AgI$_2$ (C2/m) was studied in the Boltzmann equation for a metal (r2SCAN, scaled by Ziman's formula, with PBEsol's spin-orbit correction), where its phonon-limited resistivity at 77 K from the Ziman formula (r2SCAN, including any spin-orbit correction) equals 17.91 μΩ·cm.
Within the Boltzmann equation for a metal (r2SCAN, scaled by Ziman's formula, with PBEsol's spin-orbit correction), C15 HfNi$_2$ (Fd$\bar{3}$m) is found to have a phonon-limited resistivity at 77 K from the Ziman formula (r2SCAN, including any spin-orbit correction) of 12.29 μΩ·cm.
AgPd$_2$Pt (Pmmm) (spin-orbit: if heavy) was studied in the Boltzmann equation for a metal (r2SCAN, scaled by Ziman's formula, with PBEsol's spin-orbit correction), where its phonon-limited resistivity at 77 K from the Ziman formula (r2SCAN, including any spin-orbit correction) equals 4.18 μΩ·cm.
Within the Boltzmann equation for a metal (r2SCAN, scaled by Ziman's formula, with PBEsol's spin-orbit correction), Ta2Nb2C3 (R-3m) (spin-orbit: if heavy) is found to have a phonon-limited resistivity at 77 K from the Ziman formula (r2SCAN, including any spin-orbit correction) of 3.06 μΩ·cm.
Within the Boltzmann equation for a metal (r2SCAN, scaled by Ziman's formula, with PBEsol's spin-orbit correction), PtSbTe (P213) is found to have a phonon-limited resistivity at 77 K from the Ziman formula (r2SCAN, including any spin-orbit correction) of 7.64 μΩ·cm.
Within the Boltzmann equation for a metal (r2SCAN, scaled by Ziman's formula, with PBEsol's spin-orbit correction), Ge$_3$SbTh$_2$ (Amm2) (spin-orbit: if heavy) is found to have a phonon-limited resistivity at 77 K from the Ziman formula (r2SCAN, including any spin-orbit correction) of 5.78 μΩ·cm.
Within the Boltzmann equation for a metal (r2SCAN, scaled by Ziman's formula, with PBEsol's spin-orbit correction), C$_2$Hf$_3$N (P$\bar{3}$m1) is found to have a phonon-limited resistivity at 77 K from the Ziman formula (r2SCAN, including any spin-orbit correction) of 0.94 μΩ·cm.
Re$_3$Ta$_5$ (P4/mmm) was studied in the Boltzmann equation for a metal (r2SCAN, scaled by Ziman's formula, with PBEsol's spin-orbit correction), where its phonon-limited resistivity at 77 K from the Ziman formula (r2SCAN, including any spin-orbit correction) equals 0.75 μΩ·cm.
InLa$_2$Te (Cmcm) was studied in the Boltzmann equation for a metal (r2SCAN, scaled by Ziman's formula, with PBEsol's spin-orbit correction), where its phonon-limited resistivity at 77 K from the Ziman formula (r2SCAN, including any spin-orbit correction) equals 14.84 μΩ·cm.
AlRe$_4$Ti$_5$ (P4/mmm) was studied in the Boltzmann equation for a metal (r2SCAN, scaled by Ziman's formula, with PBEsol's spin-orbit correction), where its phonon-limited resistivity at 77 K from the Ziman formula (r2SCAN, including any spin-orbit correction) equals 2.34 μΩ·cm.
Within the Boltzmann equation for a metal (r2SCAN, scaled by Ziman's formula, with PBEsol's spin-orbit correction), N$_4$WZr$_4$ (I4/m) is found to have a phonon-limited resistivity at 77 K from the Ziman formula (r2SCAN, including any spin-orbit correction) of 4.08 μΩ·cm.
LaPt$_2$B$_2$C (lanthanum platinum borocarbide) (I4/mmm) was studied in the Boltzmann equation for a metal (r2SCAN, scaled by Ziman's formula, with PBEsol's spin-orbit correction), where its phonon-limited resistivity at 77 K from the Ziman formula (r2SCAN, including any spin-orbit correction) equals 4.70 μΩ·cm.